At the PBEsol level, monoclinic Cu<sub>2</sub>GeS<sub>3</sub> shows a mean atomic volume of 17.9 A^3/atom.